BiOCl on BiTeCl by r2SCAN+rVV10 => binding energy per unit area 9.71 meV Å⁻², interlayer separation 3.25 Å, interfacial dipole step ΔV -0.0101 eV
CaF₂ (110)/GaP (110) by r2SCAN+rVV10 with HSE06 band edges => valence-band edge of CaF₂ above that of GaP -5.72 eV, conduction-band edge of CaF₂ above that of GaP 1.56 eV
CaCd₂Sb₂ (0001) covered by YGe (001) by r2SCAN+rVV10 with HSE06 band edges (remark: this method failed a lab check: a barrier's change between two metals on one substrate) => n-type Schottky barrier 0.535 eV, p-type Schottky barrier 0.0443 eV
Ca-doped Al at 800 K by r2SCAN => free energy of solute segregation to grain boundaries -1.05 eV, minimum segregation energy -1.44 eV, solute misfit volume 17.4 Å³